{"compound": "Ba3MgBi2", "space_group": "P4/mmm", "method": "PBE", "volume [Å3/atom]": 40}
{"compound": "Cd2Al2Te5", "space_group": "P1", "method": "r2SCAN", "volume [Å3/atom]": 33}
{"compound": "LiMoF4", "space_group": "C2/m", "method": "r2SCAN", "calculated E_g (direct) [eV]": 2.51}
{"compound": "BeC2O4", "space_group": "I4/mcm", "method": "HSE06", "calculated E_g (direct) [eV]": 5.73}
{"compound": "Lu2PdAl", "space_group": "Fm-3m", "method": "r2SCAN", "heat of formation [eV per atom]": -0.6}
{"compound": "MoO3-II", "space_group": "P21/m", "method": "r²SCAN+D4", "mass per unit volume [g/cm^3]": 4.76, "decomposition energy ΔE_d (compound minus competing phases) [meV atom⁻¹]": 26, "experiment": "MoO3 (molybdite, orthorhombic, Pnma): density = 4.692 g/cm³ (294 K)"}
{"compound": "Fe3CrO6", "space_group": "R3", "method": "r²SCAN+U", "calculated E_g [eV]": 2.0}
{"compound": "H4POCl", "space_group": "Cm", "method": "r²SCAN+rVV10", "calculated E_g [eV]": 3.9}